Simulation summary

With r2SCAN+rVV10, we obtain for Nb2CO2 [R-3m, #166] a density of 6.40 g/cm³, an energy above competing phases of 141 meV/atom, a cohesive energy of 7.22 eV/atom and a states at Fermi level of 0.18 per eV per atom.

With r2SCAN+rVV10, we obtain for LaPtAu [Imma] a density of 14.12 g/cm³, an energy above competing phases of 177 meV/atom, a cohesive energy of 5.56 eV/atom and a states at Fermi level of 0.84 per eV per atom.

With r2SCAN+rVV10, we obtain for Bi3O4Br [P2/c, #13] a density of 8.34 g/cm³, an energy above competing phases of 11 meV/atom and a cohesive energy of 3.91 eV/atom.

Calculations on CoFeO3 [R3c, #161] with DFT (r2SCAN) yield a density of 5.88 g/cm³, an energy above competing phases of 53 meV/atom and a cohesive energy of 5.04 eV/atom.

Calculations on Hf3Ge2B4 [P-3m1] with DFT (PBE) yield a density of 10.27 g/cm³, an energy above competing phases of 115 meV/atom, a cohesive energy of 6.46 eV/atom and a states at Fermi level of 0.22 per eV per atom.

Calculations on EuCO3 [Pnma, #62] with DFT (r2SCAN) yield a density of 5.49 g/cm³ and a cohesive energy of 6.06 eV/atom.

With r2SCAN+rVV10, we obtain for V3Fe2RuSb3 [Imm2] a density of 8.00 g/cm³, an energy above competing phases of 59 meV/atom, a cohesive energy of 4.59 eV/atom and a states at Fermi level of 0.10 per eV per atom.

Calculations on GdBi(PO4)2 [I-4m2] with DFT (r2SCAN) yield a density of 6.04 g/cm³, an energy above competing phases of 17 meV/atom and a cohesive energy of 5.63 eV/atom.

With DFT (r2SCAN), we obtain for ThNbAsH [P4/nmm, #129] a density of 9.36 g/cm³, an energy above competing phases of 131 meV/atom, a cohesive energy of 5.20 eV/atom and a states at Fermi level of 0.52 per eV per atom.

With r2SCAN+D4, we obtain for (PBrCl2)(PCl5) [P1, #1] a density of 2.11 g/cm³ and an energy above competing phases of 48 meV/atom.

With DFT (r2SCAN), we obtain for Ti3VAlSiC2 [P3m1, #156] a density of 4.44 g/cm³, a cohesive energy of 6.05 eV/atom and a states at Fermi level of 0.33 per eV per atom.

Calculations on Be3H4F2 [C2] with DFT (r2SCAN) yield a density of 1.44 g/cm³, an energy above competing phases of 42 meV/atom and a cohesive energy of 3.69 eV/atom.